ordered CGe₁.₅Si₃.₅ (space group Cm, no. 8) was studied in TPSS (remark: doubtful: it includes the strain energy of another functional's geometry), where its energy of formation equals 0.46 eV per atom. Within PBE+U, Ba2SrV6O15 (space group C2) is found to have an energy of formation of -2.75 eV per atom. Pr₃InC (space group Pm-3m, no. 221) was studied in SevenNet-l3i5 (machine-learned potential), where its energy of formation equals -0.33 eV per atom. YNbO₄ (space group Cmmm, no. 65) was studied in GGA-PBE (remark: doubtful: it includes the strain energy of another functional's geometry), where its energy of formation equals -3.03 eV per atom.